First-principles data

When the (110) surface of Zr3Fe2Ir in P4/mmm (9.0 Å film) is calculated with HISS, the calculated bandgap energy is 0.00 eV.

When the (100) surface of WRu3 in I4/mmm (7.6 Å film) is calculated with HSE06, the work function φ is 4.59 eV.